| compound | system | functional | remark | stable charge across the gap of amorphous InGa3Zn2O8 [e] |
|---|---|---|---|---|
| O vacancy near the amorphous HfO<sub>2</sub>/amorphous InGa<sub>3</sub>Zn<sub>2</sub>O<sub>8</sub> interface | 5.8 Å into the amorphous HfO2 from interface 1 | TASK | one site in one model; shallow levels aren't counted; a lower structure may be missing | 2 |
| oxygen vacancy with incorporated hydrogen near the interface between amorphous Al<sub>2</sub>O<sub>3</sub> and the amorphous InGa<sub>3</sub>Zn<sub>2</sub>O<sub>8</sub> beneath it | 0.3 Å into the amorphous InGa3Zn2O8 from interface 1 | hybrid DFT (HSE06) | one site in one model; shallow levels aren't counted; the passivant doesn't stay bonded at the defect; includes a wider rearrangement of the stack; its depth differs with its charge | 3 |